Simulation summary

EAM (force field) predicts that ZrTiPt10 (space group C2/m) has a volume of 16 Å³ per atom.
MACE-MPA-0 (machine-learned potential) gives the (100) surface plane of ScMo₅ (space group Cmmm) (11.1 Å slab) a surface energy of 2.4 J/m².
r2SCAN predicts that HfZrGe (space group P6̄2m) has a density of states within about 0.4 eV of the Fermi level of 0.546 states/eV per atom.
optB86b-vdW predicts that the neutral point defect Tlᵢ in YTlGeBr₆ (space group P312) (27 atoms/cell) has a net spin moment of the cell of 0.996 μB and a largest spin moment on one atom of 0.113 μB.